Simulation summary

single gas-phase pair of neutral Na and S atoms, pair energy minus the sum of the isolated-atom energies, lowest state found by scalar-relativistic LDA (remark: not checked against measurements) -> interatomic potential energy U(r) at r = 0.125 Å 9060.5 eV, interatomic potential energy U(r) at r = 0.15 Å 6676.1 eV, interatomic potential energy U(r) at r = 0.2 Å 3928.2 eV, interatomic potential energy U(r) at r = 0.25 Å 2468.6 eV, interatomic potential energy U(r) at r = 0.3 Å 1640.3 eV, interatomic potential energy U(r) at r = 0.35 Å 1148.9 eV
OH-passivated 4H-SiC(0001) (one ligand per surface Si) with 3.1 Si–OH sites per nm² converted to Si–Cl, 0.98 nm² supercell by HSE06//r²SCAN+rVV10 (remark: on the hexagonally stacked one of this polytype's two terraces; r2SCAN+rVV10 missed its lab check on level shifts; the starting surface has a lower form) -> E_HOMO of the slab's top half (vs. vacuum level) -6.66 eV, LUMO level of the upper half of the slab relative to vacuum -3.31 eV
underdense amorphous InGaZnO4 of density 5.24 g/cm³, O atom (neighbours Ga at 1.85 Å (which has 4 O), Ga at 1.91 Å (5 O), Ga at 1.92 Å (4 O)), quenched structure 2, no defects, broadening of 1 eV, energy axis shifted so the ZnO peak matches experiment by LAK with a full core hole on r²SCAN geometries (remark: such values missed their lab check; a learned potential made the glass) -> O K-edge absorption onset at a cross section of 0.25 Mb 533.05 eV, O K-edge XAS centroid (528–548 eV) 538.81 eV, position of the 1st of 4 absorption peaks at the O K edge 534.8 eV, E_peak (O K-edge XAS, 2nd of 4 peaks) 536.9 eV, E_peak (O K-edge absorption, peak 3 of 4) 543.2 eV, O K-edge XANES peak energy (peak 4 of 4) 546.2 eV
β-Si3N4(0001) with 6.0 NH2 and 6.0 NH per nm², etch step (*N)2(*NH)Si(NH2) + HF(g) + HF(g) → (*N)2(*NH)SiF + HF(g) + NH3(g) (HF replacing NH2, with a second HF as the proton's relay), 1.50 nm² cell by rev-vdW-DF2//r²SCAN+rVV10 (remark: r2SCAN+rVV10 missed its lab check on barriers; a higher saddle may lie on the way; the saddle covers only a later part of the step) -> E_act relative to an intermediate state 1.15 eV, saddle-point energy relative to the separated reactants -0.43 eV
polar orthorhombic (Pca21) Hf0.5Zr0.5O2 with Sc on 12.5% of the cation sites and Ta on 12.5% of the cation sites, stress-free, one quasi-random Hf12Zr12Sc4Ta4O64 cell by LDA (remark: not checked against measurements) -> calculated electronic band gap (counting any defect levels) 3.58 eV
LuRhIn [Pnma], r2SCAN structure, axes b < a < c by PBEsol + Boltzmann transport with a constant mean free path (remark: the same calculation in r2SCAN missed its lab check; so anisotropic that a polycrystal's value can lie far from the mean) -> apparent carrier concentration from the magnitude of the mean Hall coefficient at 295 K 2.04 ×10²² cm⁻³, Hall mobility at 295 K divided by the mean free path in nm 1.75 cm²/Vs
N_O in amorphous In-Ga-Zn-O (In:Ga:Zn = 1:3:2), relative to half a molecule each of N2 and O2, electron chemical potential at the CBM, O site with original nearest neighbours Ga at 1.82, 1.88 Å and Zn at 1.94 Å by DD-PBE0 (remark: a learned potential made the glass; not checked against measurements, and a related check on crystals missed; one site in one model) -> formation energy at charge +1 6.52 eV, formation energy at charge -1 3.20 eV
single gas-phase pair of neutral B and Tc atoms, pair energy minus the sum of the isolated-atom energies, lowest state found by scalar-relativistic LDA (remark: not checked against measurements) -> interatomic potential energy U(r) at r = 1.5 Å -4.599 eV
Al–ligand bond scission on Al-terminated Al3Ta(110) (Al(N(CH3)2)(C2H5)* → Al(C2H5)* + N(CH3)2*) by rev-vdW-DF2 -> d_TS(Al-N), breaking bond 2.98 Å, rigid-slab imaginary frequency at the first-order saddle point, given as a positive number 152 cm^-1, total net Bader charge of the adsorbed species in the TS geometry -0.56 e, zero-point energy contribution to the forward activation barrier -0.04 eV
pristine Cu(111), band of the C-C stretch of CH bonded to two C (mixed with the bend of CH bonded to two C; the highest in wavenumber of 3 such; 2 modes per cell) at the reacting site after the step aniline → NHPh* + H* (aniline dissociates at a bond to H), 0.9 nm² surface cell by rev-vdW-DF2 (remark: such values missed their lab check in r2SCAN+rVV10; the product may have lower forms) -> intensity-weighted band centre (harmonic) 1563 cm^-1
layered hexagonal phase of AlN containing calcium at 25% and zirconium at 25% of the cation sites, constrained to stay flat, stress-free, Al24Ca12Zr12N48 SQS supercell, one configuration by r²SCAN+rVV10 -> mean Al charge state from Bader partitioning, positive for electron loss 2.49 e, mean Ca charge state from Bader partitioning, positive for electron loss 1.41 e, mean Zr charge state from Bader partitioning, positive for electron loss 2.29 e, mean N charge state from Bader partitioning, positive for electron loss -2.17 e
dissociative ionization of gas-phase WH2F3 by electron impact to give WH2F2⁺ + F + 2e⁻ by ωB97M-V//ωB97X-D3(BJ) (remark: not checked against measurements) -> thermodynamic energy threshold E_thr at 0 K 13.02 eV
ZrSi [Cmcm], randomly located silicon vacancy defects (V_Si), 12% of Si sites, equivalent to 6.2 per 100 total lattice sites by LDA on PBEsol geometries -> Fermi-level DOS per atom 0.57 states/(eV atom)
the gas-phase dissociation SnHEt3⁻ → SnHEt2⁻ + C2H5 by ωB97M-V//ωB97X-D3(BJ) (remark: not checked against measurements; the ion is at best metastable) -> 0 K dissociation energy 0.40 eV
Si-terminated C54-TiSi2(111) slab with one N-for-Si substitution in its top atomic layer, indexed with a < b < c, N off-site after relaxation by RPBE on rescaled rev-vdW-DF2 geometries (remark: the same calculation in rev-vdW-DF2 missed its lab check on pure metals; the clean surface is partly reconstructed) -> substitutional impurity formation energy (μ_N set by gaseous NH3 minus 3/2 H2, μ_Si by bulk solid Si) 0.77 eV
amorphous oxide of In and Zn in the atomic ratio 1:1, O atom (neighbours Zn at 1.93 Å (which has 4 O), Zn at 1.97 Å (4 O), In at 2.09 Å (5 O); 2.53 Å from the defect) at interstitial H (charge 0; as H on metal; nearest metals Zn at 1.7 Å, In at 2.2 Å, Zn at 2.3 Å, In at 2.6 Å and Zn at 2.9 Å) by LAK on r²SCAN geometries (remark: a learned potential made the glass; the structure isn't a minimum in HSE06; this form is never the stable one in HSE06) -> isotropic ¹⁷O hyperfine constant a_iso -22.0 MHz, ¹⁷O hyperfine coupling A_xx (smallest-magnitude principal value) -3.4 MHz, ¹⁷O hyperfine principal value (intermediate in magnitude) -3.8 MHz, largest-magnitude principal component of the oxygen-17 hyperfine interaction -58.7 MHz
gaseous Ru(dmae)⁺, triplet, cation of: (2-dimethylaminoethoxo)ruthenium by ωB97X-D3(BJ) -> r(Ru-O) 1.833 Å, r(Ru-N) 2.047 Å, bond angle ∠(N–Ru–O) 86 °
gas-phase reaction cyclo[CH2CH2CH2CHCH] → cyclo[CH2CHCH2CHCH] + H by rev-vdW-DF2//PBE0-D3(BJ) (remark: not checked against measurements) -> ΔH_r(T = 298 K) 395.9 kJ mol⁻¹
baddeleyite-type HfO2, Ir_Hf, spin magnetic moments of 1 and 0 μB in charge states -4 and -5, respectively, metastable in charge state -5 by r2SCAN (remark: one charge is never the lowest (negative U); an unsure charge correction; the host also self-traps holes; such energies were too low in their lab check) -> classical (Franck-Condon) emission energy for radiative hole capture at charge -5 3.16 eV
α-quartz SiO2, Ir_Si, charge -3, spin 1, about C1 symmetry, nucleus: O with 2 Si at 1.61 Å, 3.37 Å from the atom with the most spin by r²SCAN on HSE06 geometries (remark: the ground state is unsure) -> ¹⁷O NQCC -5.54 MHz, site spin magnetisation (Voronoi-cell integration) 0.022 electrons
Pt2In3 [P-3m1], DFT-r2SCAN optimised crystal structure by PBEsol + Boltzmann transport with a constant relaxation time (remark: the same calculation in r2SCAN missed its lab check on Hall coefficients for a constant mean free path) -> ordinary Hall coefficient for B ∥ a and ω_cτ ≪ 1 at 295 K (R_H < 0 for electrons) 5.24 ×10⁻¹⁰ m³/C, low-field ordinary Hall coefficient R_H at 295 K for B ∥ c 5.29 ×10⁻¹⁰ m³/C, orientationally averaged weak-field ordinary Hall coefficient at 295 K 5.25 ×10⁻¹⁰ m³/C
reaction Ni(acac)2* → Ni(acac)* + acac* on Ni/Si-terminated NiSi(111), acac: acetylacetonate by rev-vdW-DF2 (remark: this method puts whole depositions too far uphill; an adsorbed state has a lower form, perhaps behind a barrier) -> energy change of the surface reaction, each species adsorbed on its own -2.69 eV
LaIr3Ge2 [P6/mmm], DFT-r2SCAN optimised crystal structure by PBEsol + Boltzmann transport with a constant mean free path (remark: the same calculation in r2SCAN missed its lab check; so anisotropic that a polycrystal's value can lie far from the mean) -> ordinary Hall coefficient for B ∥ a and ω_cτ ≪ 1 at 295 K (R_H < 0 for electrons) 3.42 ×10⁻¹⁰ m³/C, low-field ordinary Hall coefficient R_H at 295 K for B ∥ c -13.2 ×10⁻¹⁰ m³/C, orientationally averaged weak-field ordinary Hall coefficient at 295 K -2.12 ×10⁻¹⁰ m³/C
Si(110), with one H on each top Si atom, etch step (*Si)(*SiH)2SiH + H2(g) → (*SiH)2SiH2 + *SiH (H2 breaking the Si-Si back bond), 1.25 nm² cell by transition-state theory on r²SCAN+rVV10 (remark: this method missed its lab check on barriers) -> log10 of the rate of passage through the TS in s⁻¹ per free site from the gas-phase reactant at 1 Torr and 25 °C -41.8, log10 of the rate of passage through the TS in s⁻¹ per free site from the gas-phase reactant at 1 Torr and 250 °C -21.9, log10 of the rate of passage through the TS in s⁻¹ per free site from the gas-phase reactant at 1 Torr and 600 °C -11.3
P-covered tetragonal MoSi2(112) surface with Si termination (atomic P adlayer), supercell area of 1.24 nm² by optB88-vdW//rev-vdW-DF2 (remark: not checked against measurements; the surface itself rearranges; may be far too high, as forms that rebuild the surface were set aside) -> mean reaction energy per adsorbate for forming the adlayer from PH3(g) and H2(g), at 14.5 nm⁻² -0.53 eV
gaseous BiCl, name: bismuth monochloride by ωB97M-V//ωB97X-D3(BJ) -> Bi 6p character of the orbital vacated on vertical ionization 88 %, Cl 3p character of the orbital vacated on vertical ionization 10 %, hole-orbital RMS radius (vertical ionisation) 1.8 Å
polar orthorhombic (Pca21) ZrO2 with La on 6.25% of the cation sites and compensating vacancies on 1.56% of the O sites, (001)-oriented film, ε = +3% (biaxial), one Zr30La2O63 special quasirandom structure, monodomain, x1 along the long cell axis, x3 along P referenced to fluorite by r²SCAN+rVV10 (remark: not checked against measurements) -> C44 71 GPa, C55 35 GPa, C66 68 GPa
ScHBr2* + H* → ScBr2* + H2* step on the (111) surface of Al3Sc with mixed Al/Sc termination by harmonic transition-state theory on optB88-vdW//rev-vdW-DF2 (remark: the same calculation in rev-vdW-DF2 missed its lab check on barriers; the saddle is only one stage's, and another may be higher; DFT didn't follow the whole path) -> log10 of the forward rate constant in s⁻¹ at 200 °C, per site at unit coverages 3.9, log10 of the forward rate constant in s⁻¹ at 300 °C, per site at unit coverages 5.5, log10 of the forward rate constant in s⁻¹ at 400 °C, per site at unit coverages 6.7, log10(k_rev/s⁻¹) at 300 °C, per site at unit coverages 9.7
RuSi [Pm-3m], isolated [111] nanowire with a diameter of 0.56 nm, made, 10 atoms per unit cell, composition Ru5Si5 by RPBE on rescaled r²SCAN geometries -> Fermi-level DOS per atom 0.372 states/(eV atom)
the aqueous conversion of [BiF4(H2O)]⁻ (distorted square pyramidal, singlet) to [BiF4]⁻ (seesaw, singlet), balanced by liquid water by r²SCAN-D4/SMD//B3LYP-D4 with no outer waters (remark: not checked against measurements) -> Gibbs energy change under standard-state conditions at 25 °C -4.3 kJ mol⁻¹
V_O near the a-SiO2/a-InGaZnO4 interface, model 2, mixed Ga/In/Zn coordination (1/1/1), 4.4 Å inside a-InGaZnO4 from interface 2 by HISS (remark: one site in one model; shallow levels aren't counted; the defect moves or rebonds away from this site; a lower structure may be missing) -> q for E_VBM ≤ E_F ≤ E_CBM in a-InGaZnO4 2 e
normal Al-O bond near the interface of a-Al2O3 on a-In3GaZn2O8, 2.8 Å into the amorphous Al2O3 from interface 2, total charge 0, reaction: among the atoms of Al-O + HF, a step that breaks O-Al, Al-O, Al-O and O-H and forms Al-O, Al-O and O-H by HISS (remark: one path at one site in one model; not checked against measurements) -> IS energy referenced to the separated reactants, neutral site and gas-phase HF 0.07 eV, final-state energy on the reaction path, measured from the unreacted neutral site and isolated HF -0.54 eV